According to rev-vdW-DF2, SiI4/Mo(110), clean surface (coverage 0.89 per nm², reacted: split into Si (on Mo) and 4 × I (on Mo), 4 I-Si bonds opened) (remark: the same calculation in r2SCAN+rVV10 missed its lab check) has a ΔE_ads, reactive, from the gas phase (exothermic < 0) of -8.80 eV.
According to RPBE-D3//r2SCAN+rVV10, the β-Si3N4(0001) surface bearing 6.0 NH2 and 6.0 NH per nm², with adsorbed CH2 (coverage 0.67 per nm², reacted: CH3 (with H from the surface, on N)) (remark: not checked against measurements; other products may be lower) has a ΔE_ads, reactive, from the gas phase (exothermic < 0) of -4.00 eV.
According to RPBE-D3//r2SCAN+rVV10, MoO2Cl2 adsorbed on bare wurtzite ZnO(10-10) (coverage 0.75 per nm², reacted: split into MoO2Cl (on O and Zn) and Cl (on Zn), 1 Mo-Cl bond opened) (remark: not checked against measurements; other products may be lower) has a ΔE_ads, reactive, from the gas phase (exothermic < 0) of -2.81 eV.
At the RPBE-D3//r2SCAN+rVV10 level, HfBr4 adsorbed on Si(100)-(2×1), with one Cl on each dimer atom (coverage 0.85 per nm², reacted: split into HfClBr3 (with Cl from the surface, unbound) and Br (on Si), 1 Br-Hf bond opened) (remark: not checked against measurements; other products may be lower) shows a ΔE_ads, reactive, from the gas phase (exothermic < 0) of -0.41 eV.